Simulation summary

| formula | space group | system | method | remark | result |
|---|---|---|---|---|---|
| NiV2Se6 | C2/m | - | r2SCAN+D3(BJ) | - | average interlayer spacing 6.081 Å |
| Ga4PdRh2Y (11-20) surface | R-3m | 4.2 Å thin film | DFT-PBEsol | - | work function φ 4.27 eV |
| W3MoS4Te4 | Cm | - | rVV10 | - | orientationally averaged effective hole mass (harmonic average) 1.055 m_0; Voigt–Reuss–Hill shear modulus 25.78 GPa; Hill Young's modulus EH 64.36 GPa; Poisson's ratio νH in the Hill approximation 0.248 |
| CrRh3 | Pm-3m | Ga substituting for Rh, 1 in 24 | PBEsol+DMFT | - | largest local d moment surviving at long times in the paramagnet 1.842 μB; max. d-shell μ_inst 2.713 μB |
| Al2CuCo (110) surface | Fm-3m | 4.1 Å thin film | DFT-r2SCAN | - | calculated VBM–CBM gap 0.00 eV |
| Al4PtCu7Ru2 | Amm2 | - | DFT-r2SCAN | - | mean atomic volume 13.1 Å³ per atom |
| TiCsTe2 | C2/c | - | DFT-r2SCAN | - | mean atomic volume 42.8 Å³ per atom |
| Zn2Ni2Ge | - | (10-10) thin film, thickness ≈ 14 Å, indices referred to the ordered cell, Co substituted for the outermost Ni | DFT-PBEsol | - | work function φ 4.45 eV |
| BiIn (11-20) surface | P63mc | 9.5 Å thin film | WC | doubtful: it includes the strain energy of another functional's geometry | specific surface energy 0.29 J/m^2 |
| V5Sb4 (110) surface | I4/m | 20.7 Å thin film | DFT-PBEsol | - | specific surface energy 0.70 J/m^2 |
| Y4Sc3InN8 | P2/m | neutral N vacancy (site 2 of 4), 32-atom cell, from the pure elements | DFT-PBEsol | - | defect formation enthalpy ΔHf 3.57 eV |
| Ta3WC3 | R3m | (11-20) surface, 6.1 Å film | vdW-DF-C09 | - | near-Fermi-level density of states (DOS, window half-width ≈ 0.2 eV) 0.666 states/eV per atom |
| NiFe3 | I4/mmm | - | DFT-r2SCAN | - | near-Fermi-level density of states (DOS, window half-width ≈ 0.4 eV) 0.624 states/eV per atom; spin polarization around the Fermi energy -57.61 %; highest spin moment of any atom 3.041 μB |
| Pt3Se4Te2 | - | nanosheet | DFT-PBEsol | - | calculated largest energy gap near the Fermi level 1.055 eV; calculated highest occupied to lowest unoccupied eigenvalue gap 1.055 eV |
| Ir3Ru3W2 | P-6m2 | Ta replacing W (site 1 of 2), 1-in-6 replacement | DFT-r2SCAN | - | substitution energy E_sub -0.84 eV |
| Ti2CSb (11-20) surface | R-3m | 6.4 Å thin film | SevenNet-l3i5 (machine-learned potential) | - | specific surface energy 1.55 J/m^2 |
| GaCaSrSi | Amm2 | Sc replacing Ca, 1-in-7 replacement | vdW-DF2 | - | near-Fermi-level density of states (DOS, window half-width ≈ 0.4 eV) 0.426 states/eV per atom |
| Cu4Au2Pt3 (100) surface | C2/m | 8.0 Å thin film | HSE12s+SOC | - | work function φ 4.73 eV |
| Ca6Pt5Ag | Cmmm | (010) surface, 22.0 Å film | HISS | - | near-Fermi-level density of states (DOS, window half-width ≈ 0.2 eV) 0.164 states/eV per atom |
| NiPt2CoFe2 (110) surface | P4mm | 5.6 Å thin film | DFT-r2SCAN | - | work function φ 4.90 eV |
| beta-Be3N2 (10-10) surface | - | 4.9 Å thin film | DFT-PBEsol | - | specific surface energy 1.80 J/m^2 |
| Mg4SeSTe2 | I-4 | - | DFT (LDA) | - | formation energy from the elements -1.09 eV atom⁻¹ |
| Ag8Y | I4/mmm | - | DFT-HSE06 | - | near-Fermi-level density of states (DOS, window half-width ≈ 0.2 eV) 0.332 states/eV per atom |
| V5S4 | I4/m | I replacing S, 1-in-12 replacement | r2SCAN+SOC | doubtful: it includes the strain energy of another functional's geometry | substitution energy E_sub 3.40 eV |
| ScPdNiGa | F-43m | (110) surface, 10.9 Å film | DFT-PBEsol | - | specific surface energy 1.43 J/m^2 |
| In3Al3PAs5 | P1 | - | DFT-HSE06 | - | mean nearest-neighbour (NN) distance of aluminum for a coordination number of 4 2.459 Å |
| SnGe14C | P3m1 | neutral interstitial C, pure-element reservoirs, 48-atom supercell | DFT-PBEsol | - | defect formation enthalpy ΔHf 0.08 eV |
| SnZr4S8 | R-3m | neutral interstitial S, calculated in a cell of 26 atoms | DFT-r2SCAN | - | largest displacement magnitude among host-lattice atoms 0.922 Å |
| AgFeZr2F11 | C2/m | - | optPBE-vdW | - | highest spin moment of any atom 3.672 μB |
| SnAu2SrS4 (100) surface | I222 | 16.2 Å thin film | DFT-PBEsol | - | specific surface energy 0.47 J/m^2 |
| InCuPt2 | I4/mmm | - | HSE12s | - | near-Fermi-level density of states (DOS, window half-width ≈ 0.2 eV) 0.226 states/eV per atom; average Fermi velocity 11.95 10⁵ m/s |
| NiTaP (100) surface | Pnma | 12.1 Å thin film | HISS | - | calculated VBM–CBM gap 0.00 eV |